Simulation summary

HSE run on Cu2MgSnSe4 (I-4) finished: calculated least direct gap = 1.10 eV, calculated band gap with spin-orbit coupling = 1.03 eV, density = 5.01 g/cm³, energy above competing phases = -2 meV/atom [experimental value: Cu2MgSnSe4 (tetragonal, I-42m): density = 5.188 g/cm³ (polycrystal, directly measured)]
r²SCAN run on YRh2Ge2 (No. 139), (105) surface plane finished: surface energy = 1.38 J/m²
r²SCAN run on Au5Ga2 (No. 15) finished: density = 14.72 g/cm³, cohesive energy = 3.34 eV/atom, states at Fermi level = 0.28 per eV per atom
r²SCAN+rVV10 run on double perovskite Cs2NaScF6 finished: density = 4.44 g/cm³, energy above competing phases = -40 meV/atom, cohesive energy = 4.86 eV/atom
r²SCAN+U+rVV10 run on NiAsO3 (P-31m) finished: bulk modulus = 107 GPa
r²SCAN run on Ag2CdSnSe3S (No. 1), (010) surface plane finished: surface energy = 0.32 J/m²
r²SCAN+rVV10 run on Sr2V3O9 (No. 9) finished: calculated band gap = 1.02 eV
r²SCAN run on Ca3(BO3)2 (No. 167) finished: net moment = 0.00 μB per atom
r²SCAN run on FeNiAs4 (No. 10) finished: energy of formation = -0.22 eV per atom
r²SCAN+U run on Ba2V3O9 (No. 4) finished: energy of a vacancy of O in a face = 3.72 eV
r²SCAN+rVV10 run on ZnBeO2 (No. 33), (100) surface plane (remark: about 0.5 eV more on a face of like energy) finished: semilocal ionisation energy = 6.70 eV, semilocal electron affinity = 3.20 eV
HSE run on 3R β-CuSCN finished: calculated band gap = 3.53 eV [experimental value: optical gap = 3.6 eV (β, p-type, absorption edge at 345 nm, diffuse reflectance)]